BEEF-vdW run on MnRu5Ga4 (space group P4/mmm) finished: density of states within about 0.2 eV of the Fermi energy = 0.775 states/eV per atom, DOS spin polarization near E_F = 18.79 %, maximum atom-resolved spin moment = 2.800 Bohr magnetons
r²SCAN+SOC run on monoclinic LaYFe2CSi2 (space group Cm, monoclinic), uniaxial strain ε = +1.2% along [010] finished: density of states within about 0.2 eV of the Fermi energy = 0.423 states/eV per atom
LDA run on Nb2MoCo (space group P4/mmm) finished: density of states within about 0.2 eV of the Fermi energy = 0.949 states/eV per atom, mean magnitude of the group velocity on the Fermi surface = 2.930 10⁵ m/s, maximum atom-resolved spin moment = 0.000 Bohr magnetons
LAK run on Mg6BiSbN (space group F-43m) finished: density of states within about 0.2 eV of the Fermi energy = 0.432 states/eV per atom
LDA run on orthorhombic Co6RhNi (space group Pmm2, orthorhombic) finished: density of states within about 0.2 eV of the Fermi energy = 1.084 states/eV per atom, DOS spin polarization near E_F = -38.85 %, maximum atom-resolved spin moment = 1.652 Bohr magnetons
GGA-PBEsol run on monoclinic Co4NiCu5 (space group Cm, monoclinic), biaxially strained by +2.4% in the (100) plane, cell otherwise fixed finished: density of states within about 0.2 eV of the Fermi energy = 1.056 states/eV per atom, DOS spin polarization near E_F = -63.52 %, maximum atom-resolved spin moment = 1.641 Bohr magnetons, E_strain = 15.69 meV atom⁻¹, mean in-plane stress σ_∥ (positive = tensile) = 9.193 GPa
r²SCAN run on Pd6Cd (space group R-3), on the lattice of Pd6In finished: density of states within about 0.2 eV of the Fermi energy = 1.006 states/eV per atom
vdW-DF3-opt2 run on tetragonal HfTaZr (space group P4/nmm, tetragonal) finished: density of states within about 0.2 eV of the Fermi energy = 1.610 states/eV per atom
HSE run on rhombohedral WPt3 (space group R-3m, rhombohedral) finished: density of states within about 0.2 eV of the Fermi energy = 0.554 states/eV per atom, arithmetic mean of the Voigt and Reuss shear moduli = 55.01 GPa, aggregate Young's modulus Y (VRH) = 155.1 GPa, elastic tensor component C11 = 386.7 GPa, elastic tensor component C12 = 323.3 GPa, elastic tensor component C13 = 172.3 GPa
GGA-PBEsol run on orthorhombic Tl2In2SbTe3 (space group Imm2, orthorhombic) finished: density of states within about 0.2 eV of the Fermi energy = 0.363 states/eV per atom
optB88-vdW run on orthorhombic Mn4GaZn (space group Cmmm, orthorhombic) finished: density of states within about 0.2 eV of the Fermi energy = 0.932 states/eV per atom
PBEsol+SOC run on Pb (space group I4/mmm) finished: density of states within about 0.2 eV of the Fermi energy = 0.557 states/eV per atom, mean magnitude of the group velocity on the Fermi surface = 12.61 10⁵ m/s